Calculated properties

Calculations on the (10-10) facet of Mg4AuZn3 [R-3m] (6.6-Å-thick slab) with r2SCAN+SOC yield a N(E) within ~0.2 eV of E_F of 0.385 states/eV per atom.

Calculations on the (001) facet of AgCu [P2_1/m] (12.0-Å-thick slab) with DFT (PBEsol) yield a N(E) within ~0.2 eV of E_F of 0.297 states/eV per atom.

Calculations on the (100) facet of tricobalt boride (Co3B) [Pnma] (5.1-Å-thick slab) with r2SCAN meta-GGA yield a N(E) within ~0.2 eV of E_F of 0.670 states/eV per atom, a degree of spin polarisation around E_F of -41.24 % and a largest on-site spin moment of 1.900 μ_B.

Calculations on Pt3Cu4 [I4/mmm] with HSE06 hybrid DFT yield a N(E) within ~0.2 eV of E_F of 0.335 states/eV per atom.